First-principles data

Compound & Space group & Case & Functional & Remark & Change of the net moment by a vacancy [μB] \\
\hline
NaLiCa$_{2}$Mn$_{2}$V$_{4}$(PO$_{4}$)$_{6}$ & P1 & point defect Vac$_{Mn}^{×}$ & r2SCAN+U & - & 4.33 \\
TiVInC & P6$_{3}$mc & point defect Vac$_{C}^{×}$ & r2SCAN & - & 2.25 \\
germanium disulfide & I$\bar{4}$2d & point defect V$_{Ge}^{×}$ & r2SCAN & - & 0.00 \\
ThHf2N4 & Pnma & neutral N vacancy & r2SCAN & - & 0.00 \\
Ca$_{3}$GaAs$_{3}$ & Pnma & point defect V$_{Ga}^{×}$ & r2SCAN & unsure & 0.00 \\
Na4Ag2MnCl8 & I4/mmm & neutral Ag vacancy & r2SCAN+rVV10 & - & 0.04 \\
YbHf$_{6}$O$_{10}$N$_{2}$ & P1 & point defect V$_{N}^{×}$ & r2SCAN & unsure & 0.00 \\
MnTiO$_{4}$ & Cmmm & point defect V$_{O}^{×}$ & r2SCAN & - & 2 \\
Ni$_{4}$TaW$_{3}$O$_{16}$ & P2 & point defect V$_{O}^{×}$ & r2SCAN & - & 1.8 \\
AgMg$_{6}$AlSn$_{8}$(BO$_{3}$)$_{16}$ & R$\bar{3}$ & point defect V$_{O}^{×}$ & r2SCAN & - & 0.00 \\
CaAl$_{2}$Te$_{4}$ & I422 & point defect V$_{Ca}^{×}$ & r2SCAN & - & 0.00 \\
Na$_{3}$ScV$_{2}$O$_{8}$ & Pnnm & point defect Vac$_{O}^{×}$ & r2SCAN & - & 0.00 \\
RbRu$_{2}$O$_{6}$ & Fd$\bar{3}$m & point defect V$_{O}^{×}$ & r2SCAN & - & 0.00 \\
Al$_{2}$GeTe & I$\bar{4}$2d & point defect V$_{Al}^{×}$ & r2SCAN+rVV10 & - & 1 \\
Ba2ZnN2 & I4/mmm & neutral N vacancy & r2SCAN & - & 0.00 \\
WMo$_{2}$Ni$_{3}$Pd$_{3}$ & Pmmm & point defect V$_{Ni}^{×}$ & r2SCAN & - & 0.00 \\
LaAg$_{3}$Al$_{4}$O$_{12}$ & Im$\bar{3}$ & point defect V$_{O}^{×}$ & r2SCAN & - & 0.00 \\
CuNi$_{14}$CoTh$_{16}$N$_{32}$ & Cm & point defect V$_{N}^{×}$ & r2SCAN & - & -0.07 \\
stannite copper cadmium germanium selenide & I$\bar{4}$2m & point defect V$_{Ge}^{×}$ & r2SCAN+rVV10 & - & 0.00 \\
Y$_{3}$SbTe$_{6}$ & C2/m & point defect V$_{Sb}^{×}$ & r2SCAN+rVV10 & - & 0.00 \\
Hf$_{5}$CN$_{4}$ & R$\bar{3}$m & point defect V$_{N}^{×}$ & r2SCAN & - & 0.00 \\
Li8NbO6 & P-1 & neutral O vacancy & r2SCAN & - & 0.00 \\
TlSr2InV2O10 & P-1 & neutral O vacancy & r2SCAN & - & 0.00 \\
Sc5ZrN4 & P2/m & neutral N vacancy & r2SCAN+rVV10 & - & 0.76 \\
pyrochlore Y$_{2}$Mn$_{2}$O$_{7}$ & - & point defect V$_{O}^{×}$ & r2SCAN & - & 2 \\
Sr5La2Pd17 & Cmm2 & neutral Pd vacancy & r2SCAN & - & 0.00 \\
A-site-ordered perovskite LaCu$_{3}$V$_{4}$O$_{12}$ & - & point defect Vac$_{O}^{×}$ & r2SCAN & - & 2 \\
Sc$_{5}$Zr$_{5}$N$_{4}$ & P$\bar{3}$m1 & point defect V$_{N}^{×}$ & r2SCAN & - & 0.00 \\
TiGe & Pnma & neutral Ti vacancy & r2SCAN & - & 0.00 \\
Ba$_{6}$Cd$_{2}$As$_{2}$S$_{5}$ & R$\bar{3}$m & point defect V$_{S}^{×}$ & r2SCAN+rVV10 & - & 0.97 \\
Rb2MgZn2Si2H10 & C2/c & neutral Zn vacancy & r2SCAN & - & 0.00 \\
HfSi2N4 & R-3m & neutral N vacancy & r2SCAN & - & 0.00 \\